According to DFT-r2SCAN, neutral N at an interstitial site in WRh3 (#12) (32-atom supercell) has a largest displacement magnitude among host-lattice atoms of 0.136 Å.
According to DFT-r2SCAN, neutral interstitial W in Ta2NbWC2 (#156) (24-atom supercell) has a largest displacement magnitude among host-lattice atoms of 2.019 Å.
According to DFT-r2SCAN, a neutral Ne interstitial in Ag2GaAl6 (C2/m) (27-atom cell) has a largest displacement magnitude among host-lattice atoms of 2.663 Å.
According to DFT-r2SCAN, a neutral H interstitial in CoNiAs (P-62m) (27-atom cell) has a largest displacement magnitude among host-lattice atoms of 0.140 Å.
According to DFT-HSE06, a neutral Sn antisite on the Se site (7-fold site) in Cs2SrSn2Se4 (#12) (27-atom supercell) has a largest displacement magnitude among host-lattice atoms of 0.183 Å.
According to DFT-r2SCAN, neutral interstitial Cs in Cs2SnCl4Br2 (#139) (36-atom supercell) has a largest displacement magnitude among host-lattice atoms of 1.056 Å.
According to DFT-PBEsol, neutral interstitial Sn in Pb3SnS4 (#25) (32-atom supercell) has a largest displacement magnitude among host-lattice atoms of 1.355 Å.
According to DFT-r2SCAN, a neutral O interstitial in ScPt2Sn (P63/mmc) (32-atom cell) has a largest displacement magnitude among host-lattice atoms of 0.228 Å.
According to DFT-r2SCAN, a neutral Ge vacancy in La3AgAl3Ge2 (P31m) (27-atom cell) has a largest displacement magnitude among host-lattice atoms of 0.122 Å.
According to DFT-PBEsol, neutral H at an interstitial site in AcZnPO (#166) (32-atom supercell) has a largest displacement magnitude among host-lattice atoms of 0.564 Å.
At the DFT-r2SCAN level, neutral interstitial Zr in HfZr2Cu (#123) (32-atom supercell) shows a largest displacement magnitude among host-lattice atoms of 2.280 Å.
At the DFT-r2SCAN level, neutral interstitial Ni in Y2Ni4ZnAs3 (#115) (30-atom supercell) shows a largest displacement magnitude among host-lattice atoms of 0.373 Å.
According to DFT-r2SCAN, a neutral Ta vacancy (site 3 of 3) in Ta3Mo (P-1) (32-atom cell) has a largest displacement magnitude among host-lattice atoms of 0.173 Å.
According to DFT-HSE06, neutral Ar at an interstitial site in La2TaNbO8 (#5) (24-atom supercell) has a largest displacement magnitude among host-lattice atoms of 0.321 Å.
According to DFT-r2SCAN, neutral interstitial Ti in Ti4ZnInN2 (#187) (32-atom supercell) has a largest displacement magnitude among host-lattice atoms of 1.752 Å.
According to DFT-r2SCAN, neutral interstitial Cr in CrSnO2 (#194) (32-atom supercell) has a largest displacement magnitude among host-lattice atoms of 0.375 Å.
At the DFT-r2SCAN level, a neutral N vacancy in Li14P2N6O3 (P-3) (25-atom cell) shows a largest displacement magnitude among host-lattice atoms of 0.182 Å.
According to DFT-r2SCAN, a neutral Ti interstitial in BaTiAs2O8 (P-3) (36-atom cell) has a largest displacement magnitude among host-lattice atoms of 1.197 Å.
At the DFT-r2SCAN level, neutral interstitial F in elpasolite-type K2LiFeF6 (30-atom supercell) shows a largest displacement magnitude among host-lattice atoms of 1.060 Å.
According to r2SCAN+rVV10, neutral interstitial Se in TaW3SSe7 (#6) (24-atom supercell) (remark: doubtful: the cells may differ in a second way, such as a distortion that only some of them made, so their differences needn't come from the stated change) has a largest displacement magnitude among host-lattice atoms of 1.057 Å.
According to DFT-r2SCAN, neutral Cu at an interstitial site in Sr6N2OF3 (#12) (36-atom supercell) has a largest displacement magnitude among host-lattice atoms of 0.649 Å.
According to DFT-PBEsol, neutral Li at an interstitial site in Ca2AgO6I (#146) (30-atom supercell) has a largest displacement magnitude among host-lattice atoms of 0.548 Å.
According to DFT-r2SCAN, neutral interstitial N in In6GaAlN8 (#6) (32-atom supercell) has a largest displacement magnitude among host-lattice atoms of 0.711 Å.
At the DFT-r2SCAN level, neutral C at an interstitial site in SrMoNiP2 (#119) (25-atom supercell) shows a largest displacement magnitude among host-lattice atoms of 0.045 Å.
At the DFT-PBEsol level, a neutral Ti interstitial in YTiSi2O7 (C2) (33-atom cell) shows a largest displacement magnitude among host-lattice atoms of 0.533 Å.
According to DFT-PBEsol, neutral interstitial S in Sn3Ge3STe5 (#1) (24-atom supercell) has a largest displacement magnitude among host-lattice atoms of 1.075 Å.
According to DFT-r2SCAN, a neutral O interstitial in Ga8P3As5 (R3m) (48-atom cell) has a largest displacement magnitude among host-lattice atoms of 0.480 Å.
At the DFT-r2SCAN level, a neutral N interstitial in Ba2Pd3In (R-3m) (24-atom cell) shows a largest displacement magnitude among host-lattice atoms of 0.496 Å.
At the DFT-r2SCAN level, neutral Ar at an interstitial site in ScZr4Se8 (#166) (26-atom supercell) shows a largest displacement magnitude among host-lattice atoms of 0.323 Å.
According to DFT-r2SCAN, neutral interstitial Tl in AgTlRhF6 (#149) (27-atom supercell) has a largest displacement magnitude among host-lattice atoms of 0.692 Å.
According to DFT-r2SCAN, neutral Ne at an interstitial site in K2ScTlBr6 (#146) (30-atom supercell) has a largest displacement magnitude among host-lattice atoms of 1.810 Å.
According to DFT-r2SCAN, neutral F at an interstitial site in In2AlN2As (#44) (30-atom supercell) has a largest displacement magnitude among host-lattice atoms of 0.224 Å.